Calculated properties

- Y8Pt (P-62m): r2SCAN log moment slope with log volume 2.92, hydrostatic bulk modulus 46.1 GPa
- Y2Ru2Zn15 (R-3m): r2SCAN field gradient Vzz (Y) -1.81 ×10²¹ V/m², field gradient's asymmetry (Y) 0.00, field gradient Vzz (Ru) 3.87 ×10²¹ V/m², field gradient's asymmetry (Ru) 0.00, quadrupole coupling size (Ru) 43.0 MHz, highest NQR line (Ru) 12.9 MHz
- LuCu6O8 (Fm-3m): r2SCAN electrons per atom (filled shells, O 2p) 5.1, band centre from the Fermi level (filled shells, O 2p) -4.15 eV
- Mg5Zn2Ga5 (C2/m): r2SCAN reflectance (450 nm) 78 %, reflectance (550 nm) 78 %, reflectance (633 nm) 74 %, reflectance (650 nm) 74 %